{"formula": "HgBeTe₂", "sg": "No. 122", "case": "carriers: holes", "xc": "a model fitted to full electron-phonon transport (PBEsol, on bands fitted to HSE06's, with spin-orbit coupling)", "p-type PF_max (averaged over directions, model fitted to full electron-phonon matrix elements) [μW/(cm K²)]": 16}
{"formula": "r-boron nitride", "case": "carriers: holes", "xc": "a model fitted to full electron-phonon transport (PBEsol, on bands fitted to HSE06's)", "remark": "not converged", "p-type PF_max (averaged over directions, model fitted to full electron-phonon matrix elements) [μW/(cm K²)]": 160}
{"formula": "YAgS₂", "sg": "No. 156", "case": "carriers: holes", "xc": "a model fitted to full electron-phonon transport (PBEsol, on bands fitted to HSE06's, with spin-orbit coupling)", "p-type PF_max (averaged over directions, model fitted to full electron-phonon matrix elements) [μW/(cm K²)]": 9.2}
{"formula": "silicon phosphide (SiP)", "sg": "No. 164", "case": "carriers: holes", "xc": "a model fitted to full electron-phonon transport (PBEsol, on bands fitted to HSE06's)", "p-type PF_max (averaged over directions, model fitted to full electron-phonon matrix elements) [μW/(cm K²)]": 12}